DFT results

According to PBE, Ba2Ir in Fm-3m has a ρ of 7.36 g/cm^3, a cohesive energy of 3.83 eV/atom and a total density of states (TDOS) at EF of 0.84 per eV per atom.
According to r2SCAN, ZnP2H2 in P1 has a ρ of 2.86 g/cm^3, a decomposition energy (negative if stable) of 52 meV per atom and a cohesive energy of 2.73 eV/atom.
According to r2SCAN+rVV10, BaBeS2 in C2/c has a ρ of 3.93 g/cm^3, a decomposition energy (negative if stable) of 40 meV per atom and a cohesive energy of 4.87 eV/atom.
According to rev-vdW-DF2, Zr2BCl2 in R-3m has a ρ of 4.59 g/cm^3, a decomposition energy (negative if stable) of -57 meV per atom and a total density of states (TDOS) at EF of 0.24 per eV per atom.
According to r2SCAN, Th3Au in P4/mmm has a ρ of 12.64 g/cm^3, a cohesive energy of 5.62 eV/atom and a total density of states (TDOS) at EF of 0.89 per eV per atom.
At the r2SCAN level, W4TcP5 in C2 shows a ρ of 11.45 g/cm^3, a decomposition energy (negative if stable) of 15 meV per atom, a cohesive energy of 5.96 eV/atom and a total density of states (TDOS) at EF of 0.31 per eV per atom.
At the r2SCAN+rVV10 level, potassium magnesium chloride (KMgCl3) in P63/mmc shows a ρ of 2.27 g/cm^3 and a cohesive energy of 3.59 eV/atom. In experiments on KMgCl3 (phase not stated), the density is 2.2 g/cm³.
According to r2SCAN, CaHf2Pt2 in I4/mmm (NM calculation) has a ρ of 12.76 g/cm^3, a cohesive energy of 6.15 eV/atom and a total density of states (TDOS) at EF of 0.61 per eV per atom.